Compound & Space group & System & Theory & Remark & Result & measured \\
\hline
CoNiGeSi & Pm & -1.6% uniaxial strain along [100] & PBE & - & average volume per atom 12.7 Å^3/atom & - \\
rhombohedral Al1 Cl1 Cu1 N1 & #160 & - & vdW-DF-cx & - & near-Fermi-level density of states (DOS, window half-width ≈ 0.2 eV) 0.468 states/eV per atom & - \\
cubic Ca1 Se1 & #225 & with the lattice vectors of CaS & HSE06 & - & theoretical bandgap 2.76 eV & unstrained Ca1 Se1 (NaCl type, Fm-3m): band gap 3.85 eV (single crystal, 2 K, indirect, X conduction band to Gamma valence band) \\
orthorhombic O4 Si1 Ti1 & #65 & -2% (001) biaxial strain & PBE & without LO-TO splitting & highest phonon wavenumber at q = 0 (without LO–TO splitting) 866 1/cm & - \\